- intermetallic LiPd6Pt in Fm-3m: r2SCAN electrons per atom (filled shells, Pd 4d) 9.3, band centre from the Fermi level (filled shells, Pd 4d) -2.62 eV, electrons per atom (filled shells, Pt 5d) 8.9, band centre from the Fermi level (filled shells, Pt 5d) -3.20 eV
- intermetallic La2Mg4NiPd in Amm2: r2SCAN electrons per atom (filled shells, Pd 4d) 9.4, band centre from the Fermi level (filled shells, Pd 4d) -3.41 eV
- C28H22CuN8O6 in P-1: r2SCAN+rVV10 electrons per atom (filled shells, Cu 3d) 9.3, band centre from the valence band top (filled shells, Cu 3d) -2.33 eV, electrons per atom (filled shells, C 2p) 2.7, band centre from the valence band top (filled shells, C 2p) -5.19 eV, electrons per atom (filled shells, O 2p) 4.8, band centre from the valence band top (filled shells, O 2p) -3.84 eV
- Cu2BS3 in Cc: r2SCAN electrons per atom (filled shells, Cu 3d) 9.6, band centre from the Fermi level (filled shells, Cu 3d) -2.45 eV, electrons per atom (filled shells, B 2p) 2.3, electrons per atom (filled shells, S 3p) 4.6, band centre from the Fermi level (filled shells, S 3p) -4.26 eV
- rubidium thallium copper iodide (RbTlCuI3) in Cmcm: r2SCAN+rVV10 electrons per atom (filled shells, Rb 4p) 6.0, band centre from the valence band top (filled shells, Rb 4p) -10.91 eV, electrons per atom (filled shells, Tl 6s) 2.0, band centre from the valence band top (filled shells, Tl 6s) -4.44 eV, electrons per atom (filled shells, Tl 6p) 1.0, electrons per atom (filled shells, Cu 3d) 9.9
- ScKP2S6 in Fdd2: r2SCAN+rVV10 electrons per atom (filled shells, K 3p) 6.0, band centre from the valence band top (filled shells, K 3p) -12.32 eV, electrons per atom (filled shells, Sc 3d) 1.6, electrons per atom (filled shells, P 3p) 2.9, electrons per atom (filled shells, S 3p) 4.6, band centre from the valence band top (filled shells, S 3p) -1.90 eV
- BaNiSe2O6 in C2/c: r2SCAN+U electrons per atom (filled shells, Ba 5p) 6.0, band centre from the valence band top (filled shells, Ba 5p) -10.48 eV, electrons per atom (filled shells, Ni 3d) 8.2, band centre from the valence band top (filled shells, Ni 3d) -3.12 eV, electrons per atom (filled shells, Se 4p) 2.1, band centre from the valence band top (filled shells, Se 4p) -5.18 eV
- C15H10ClNOS2 in P-1: r2SCAN+rVV10 electrons per atom (filled shells, N 2p) 3.5, band centre from the valence band top (filled shells, N 2p) -3.68 eV, electrons per atom (filled shells, S 3p) 3.8, band centre from the valence band top (filled shells, S 3p) -2.78 eV, electrons per atom (filled shells, Cl 3p) 5.1, band centre from the valence band top (filled shells, Cl 3p) -3.00 eV
- Y8GeAs3Te4 in R-3m: r2SCAN+rVV10 electrons per atom (filled shells, Y 4d) 2.0, electrons per atom (filled shells, Ge 4s) 1.3, band centre from the Fermi level (filled shells, Ge 4s) -8.54 eV, electrons per atom (filled shells, Ge 4p) 3.3, band centre from the Fermi level (filled shells, Ge 4p) -2.05 eV, electrons per atom (filled shells, As 4s) 1.5
- cesium rubidium magnesium iodide (CsRbMgI4) in P2_1/m: r2SCAN+rVV10 electrons per atom (filled shells, Cs 5p) 6.0, band centre from the valence band top (filled shells, Cs 5p) -7.29 eV, electrons per atom (filled shells, Rb 4p) 6.0, band centre from the valence band top (filled shells, Rb 4p) -9.87 eV, electrons per atom (filled shells, I 5p) 5.7, band centre from the valence band top (filled shells, I 5p) -1.06 eV
- intermetallic ZrIrPdSn in F-43m: r2SCAN electrons per atom (filled shells, Sn 5s) 1.3, band centre from the Fermi level (filled shells, Sn 5s) -8.69 eV, electrons per atom (filled shells, Sn 5p) 2.9, band centre from the Fermi level (filled shells, Sn 5p) -4.14 eV
- Cr3Ti4P6O24 in P-1: r2SCAN+U electrons per atom (filled shells, O 2p) 5.0, band centre from the valence band top (filled shells, O 2p) -5.39 eV
- strontium platinum boride (SrPt6B2) in P6/mmm: r2SCAN electrons per atom (filled shells, Pt 5d) 9.0, band centre from the Fermi level (filled shells, Pt 5d) -3.39 eV, electrons per atom (filled shells, B 2p) 2.5, band centre from the Fermi level (filled shells, B 2p) -5.26 eV
- barium vanadium fluoride (BaV2F12) in C2: r2SCAN+rVV10 electrons per atom (filled shells, Ba 5p) 6.0, band centre from the valence band top (filled shells, Ba 5p) -8.12 eV, electrons per atom (filled shells, V 3d) 2.6, band centre from the valence band top (filled shells, V 3d) -3.43 eV, electrons per atom (filled shells, F 2p) 5.5, band centre from the valence band top (filled shells, F 2p) -1.69 eV
- strontium gold antimonide (Sr2Au2Sb) in Immm: r2SCAN+rVV10 electrons per atom (filled shells, Au 5d) 9.8, band centre from the Fermi level (filled shells, Au 5d) -4.99 eV, electrons per atom (filled shells, Sb 5s) 1.8, band centre from the Fermi level (filled shells, Sb 5s) -9.61 eV, electrons per atom (filled shells, Sb 5p) 4.4, band centre from the Fermi level (filled shells, Sb 5p) -2.87 eV
- intermetallic Sc2PdCuGa4 in Amm2: r2SCAN electrons per atom (filled shells, Ga 4s) 1.1, band centre from the Fermi level (filled shells, Ga 4s) -7.04 eV, electrons per atom (filled shells, Ga 4p) 2.4, band centre from the Fermi level (filled shells, Ga 4p) -3.36 eV
- intermetallic CaAg8 in I4/mmm: r2SCAN electrons per atom (filled shells, Ag 4d) 9.9, band centre from the Fermi level (filled shells, Ag 4d) -4.91 eV
- intermetallic MgInGa4 in Immm: r2SCAN electrons per atom (filled shells, Ga 4p) 2.3, band centre from the Fermi level (filled shells, Ga 4p) -3.62 eV
- copper nickel fluoride (Cu2NiF5) in Cmcm: r2SCAN+U electrons per atom (filled shells, Cu 3d) 9.5, band centre from the Fermi level (filled shells, Cu 3d) -2.89 eV, electrons per atom (filled shells, Ni 3d) 8.1, band centre from the Fermi level (filled shells, Ni 3d) -4.37 eV, electrons per atom (filled shells, F 2p) 5.7, band centre from the Fermi level (filled shells, F 2p) -5.89 eV
- lithium barium copper phosphide (LiBaCu2P2) in P-3m1: r2SCAN electrons per atom (filled shells, Ba 5p) 6.0, band centre from the Fermi level (filled shells, Ba 5p) -13.28 eV, electrons per atom (filled shells, Cu 3d) 9.7, band centre from the Fermi level (filled shells, Cu 3d) -3.05 eV, electrons per atom (filled shells, P 3p) 4.5, band centre from the Fermi level (filled shells, P 3p) -2.93 eV
- Hf6TiIn in P4/mmm: r2SCAN electrons per atom (filled shells, In 5p) 2.6, band centre from the Fermi level (filled shells, In 5p) -2.61 eV
- CaNi9Zn2 in P4/mbm: r2SCAN electrons per atom (filled shells, Ni 3d) 8.9, band centre from the Fermi level (filled shells, Ni 3d) -2.23 eV, electrons per atom (filled shells, Zn 3d) 10, band centre from the Fermi level (filled shells, Zn 3d) -7.33 eV
- intermetallic V3Mo2Mn in Cmmm: r2SCAN electrons per atom (filled shells, V 3d) 3.9, band centre from the Fermi level (filled shells, V 3d) -1.80 eV, electrons per atom (filled shells, Mo 4d) 5.4, band centre from the Fermi level (filled shells, Mo 4d) -2.31 eV, electrons per atom (filled shells, Mn 3d) 5.7, band centre from the Fermi level (filled shells, Mn 3d) -2.40 eV
- intermetallic CuAu5 in P4/mmm: r2SCAN electrons per atom (filled shells, Cu 3d) 9.8, band centre from the Fermi level (filled shells, Cu 3d) -2.53 eV, electrons per atom (filled shells, Au 5d) 9.8, band centre from the Fermi level (filled shells, Au 5d) -4.38 eV